Calculated properties

crystal & space group & system & functional & electron affinity [eV] \\
\hline
Cs2NiCl5 & I4mm & (100) surface, 14.4 Å film & HISS & 5.85 \\
orthorhombic CaAg$_{2}$GeF$_{8}$ & Cmmm & (010)-oriented surface, 3.8 Å thick layer & HSE06 & 3.49 \\
monoclinic Cu$_{2}$SiS$_{3}$ & - & (010)-oriented surface, 16.6 Å thick layer & PBEsol & 4.59 \\
orthorhombic MgCd$_{2}$S$_{3}$ & Cmc2$_{1}$ & (010)-oriented surface, 3.5 Å thick layer & HSE12s & 3.08 \\
InAl4PSb4 & I-4 & (100) surface, 19.2 Å film & r²SCAN+D3(BJ) & 4.37 \\
orthorhombic PbClBr & Pnma & (110)-oriented surface, 5.9 Å thick layer & PBEsol & 3.27 \\
tetragonal Ba$_{2}$InO$_{3}$Cl & P4/nmm & (100)-oriented surface, 6.3 Å thick layer & HSE06 & 2.43 \\
monoclinic CuC$_{4}$N$_{2}$H$_{4}$Cl$_{2}$ & C2/m & free-standing 2D crystal, thickness of 2 layers & r²SCAN+D3(BJ) & 4.69 \\
monoclinic CoVO$_{4}$ & C2/m & (001)-oriented surface, 17.8 Å thick layer & PBEsol & 5.73 \\
RaWF6 & R-3m & (11-20) surface, 3.8 Å film & r²SCAN+SOC & 3.30 \\
InGaBP3 & Cm & (010) surface, 3.7 Å film & PBEsol & 3.82 \\
tetragonal protactinium(IV) chloride & I4$_{1}$/amd & (001)-oriented surface, 11.2 Å thick layer & r2SCAN & 4.77 \\